r2SCAN run on cubic InV4Cu3O12 (Im-3) finished: density = 6.047 g/cm^3, mean nearest-neighbour distance = 1.958 angstrom, unit-cell parameter a = 7.275 angstrom, avg. NN distance at the In site (12 neighbors) = 2.533 angstrom
B3PW91 run on orthorhombic BaBiCuTe3 (Cmcm), cell parameters taken from BaYCuTe3 finished: strong-absorption onset (α = 10 μm⁻¹) = 2.659 eV, reflectance (589 nm) = 33.43 %, optical constant n at 589 nm = 3.741, k at 589 nm = 0.001, optical constant n at 193 nm = 1.478, k at 193 nm = 2.126
vdW-DF-C09 run on CoCr2Se4 (C2/m), +3% biaxial strain in the (001) plane finished: DOS within ~0.2 eV of E_F = 0.424 states/eV per atom, spin polarisation near the Fermi level = 67.00 %, largest single-site spin moment (m_max) = 3.095 Bohr magnetons
LAK run on hexagonal Cu3Sn (P63/mmc) (remark: doubtful) finished: DOS within ~0.2 eV of E_F = 0.283 states/eV per atom